When Hf2TaMoSi2 [Pmc21, orthorhombic] is calculated with HSE06, the DOS within ~0.4 eV of EF is 0.208 states/eV per atom.

When Co substituting for Rh (site 1 of 3) in Sr2LaRh4Sb3 [C222] (1 in 12) is calculated with PBEsol, the DOS within ~0.4 eV of EF is 0.646 states/eV per atom, the spin polarization near the Fermi level is -2.89 %, the net spin magnetisation per cell is 1.476 μB and the maximum local spin moment is 1.058 μB.

When Ga substituting for Si (4-fold site) in PuIr2Si2 [P4/nmm, tetragonal] (25% Ga) is calculated with HSE06 (remark: not the ground state), the DOS within ~0.4 eV of EF is 0.421 states/eV per atom, the spin polarization near the Fermi level is -1.66 %, the net spin magnetisation per cell is 10.17 μB and the maximum local spin moment is 4.814 μB.

When LaBiO3 [R-3, rhombohedral] is calculated with HSE06, the calculated largest eigenvalue gap in the neighborhood of the Fermi level is 4.283 eV and the calculated E_LUMO − E_HOMO is 4.283 eV.

We ran LDA+U on a slab model of the (10-10) surface of GdPdSb (about 8 Å thick, with Au for the outermost Pd) and found that its net magnetization is 2.4 Bohr magnetons per atom.

When FeNi5P [P4/mmm] is calculated with HSE06, the DOS within ~0.4 eV of EF is 0.198 states/eV per atom, the spin polarization near the Fermi level is -4.78 % and the maximum local spin moment is 3.606 μB.

We ran LDA on a neutral Ga vacancy (site 1 of 3) in Sr2Zn3Ga4Si [P-4m2, tetragonal] (30-atom cell, from the pure elements) (remark: doubtful: it includes the strain energy of another functional's geometry) and found that its E_form is 1.5 eV.

When N substituting for O in HfZr3O [R-3m, rhombohedral] (1 in 7) is calculated with PBEsol, the ΔE_sub is 1.7 eV.

When a (1 0 0) slab of WCoNi2 [I4/mmm, tetragonal] (7.0 Å film) is calculated with PBEsol, the DOS within ~0.2 eV of EF is 1.169 states/eV per atom.

We ran PBEsol on a neutral Fe vacancy (site 3 of 3) in Fe3Co4Ga [P4/mmm] (32-atom cell) and found that its DOS within ~0.4 eV of EF is 0.623 states/eV per atom, its spin polarization near the Fermi level is -28.47 %, its net spin magnetisation per cell is 51.36 μB and its maximum local spin moment is 2.753 μB.

We ran r²SCAN on Rh substituting for Co (11-fold site) in FeCo2Ge2 [Pmma, orthorhombic] (1 in 12) and found that its ΔE_sub is -0.5 eV.

We ran PBEsol on the (101) surface of Ti5AlPb2 [I4/mcm] (9.3 Å film) and found that its E_vac − EF is 3.9 eV.

We ran LDA on a neutral P-on-Te antisite in UPTe [I4/mmm, tetragonal] (30-atom cell, from the pure elements) (remark: doubtful: it includes the strain energy of another functional's geometry) and found that its E_form is 0.2 eV.

We ran PBEsol on P substituting for Te (next to 5 Pb and 1 Sn) in Pb3Sn2HgTe6 [Pm, monoclinic] (1 in 12) and found that its DOS within ~0.4 eV of EF is 0.348 states/eV per atom.

We ran r²SCAN on a neutral In vacancy (12-fold site) in Pd5In6 [C2/m, monoclinic] (33-atom cell) and found that its avg. 1NN radial relaxation around the defect (+ outward, − inward) is -0.030 Å and its max. displacement of host atoms is 0.262 Å.

When a (1 1 0) slab of Mn2GaGe [I4mm, tetragonal] (3.8 Å film) is calculated with r²SCAN, the mean NN distance is 2.502 Å, the slab thickness between the outermost nuclei is 3.008 Å and the shortest interatomic distance is 2.421 Å.

When an ultrathin sheet of VTeI [P21/m, monoclinic] (2 layers) is calculated with MVS, the maximum local spin moment is 2.085 μB.

When a (0 0 1) slab of VSn [I4/mmm, tetragonal] (22.3 Å film) is calculated with BLYP (remark: doubtful: it includes the strain energy of another functional's geometry), the surface energy per unit area is 0.3 J m-2.

When a (1 1 0) slab of Hf3Nb2C3N2 [I4/mmm, tetragonal] (9.0 Å film) is calculated with MACE-MPA-0 (machine-learned potential), the surface energy per unit area is 1.7 J m-2.

We ran r²SCAN on MgCO3 [P321] and found that its unit-cell edge length a is 4.619 Å and its lattice constant c is 7.643 Å.

When TaW3Co6 [P1, triclinic] is calculated with PET-OMat-S (machine-learned potential), the formation energy is 0.0 eV per atom.

We ran LDA on an ultrathin sheet of CaPS3 [C2/m, monoclinic] (2 layers) and found that its calculated bandgap is 2.3 eV.

We ran r²SCAN on Ti2WRu [P4/mmm, tetragonal] and found that its unit-cell edge length a is 3.092 Å, its lattice constant c is 6.332 Å, its calculated density is 10.44 g/cm^3, its mean NN distance is 2.683 Å and its shortest interatomic distance is 2.666 Å.

We ran r²SCAN on Fe6Co [I4/mmm, tetragonal] and found that its mean atomic volume is 12 Å3/atom.

We ran r²SCAN on Ag substituting for Mg in Mg4LaY [F-43m, cubic] (1 in 32) and found that its ΔE_sub is -0.3 eV.

We ran PBEsol on Cu substituting for Si in thortveitite-type Sc2Si2O7 (16.7% Cu) and found that its calculated largest eigenvalue gap in the neighborhood of the Fermi level is 3.175 eV and its calculated E_LUMO − E_HOMO is 0.258 eV.

We ran r²SCAN on a neutral Sr vacancy in Sr2Ag3Zn4Sn [P-4m2] (30-atom cell) and found that its avg. 1NN radial relaxation around the defect (+ outward, − inward) is -0.033 Å and its max. displacement of host atoms is 0.231 Å.

When a (1 1 0) slab of Sc4ZrZn [P4/mmm, tetragonal] (6.8 Å film) is calculated with r²SCAN, the surface energy per unit area is 1.3 J m-2.

When a (1 1 0) slab of Zr4MnRh3 [P4/mmm, tetragonal] (11.4 Å film) is calculated with r²SCAN (remark: doubtful), the surface energy per unit area is 1.5 J m-2.

We ran HSE06 on a (11-20) slab of Y2CN2O2 [P-3m1, trigonal] (7.4 Å film) and found that its surface energy per unit area is 1.0 J m-2.

When Sn substituting for Bi in Pd3Bi2MnO8 [P-1, triclinic] (1 in 4) is calculated with r²SCAN, the unit-cell edge length a is 5.547 Å, the cell parameter along the b axis is 5.896 Å, the lattice constant c is 6.522 Å, the average distance from the dopant site to its 7 nearest neighbors is 2.508 Å and the change in cell volume per atom is -0.869 %.

We ran r²SCAN on the (11-20) surface of BaSrPt2Ga2 [P-3m1] (4.4 Å film) (remark: doubtful) and found that its DOS within ~0.2 eV of EF is 0.400 states/eV per atom.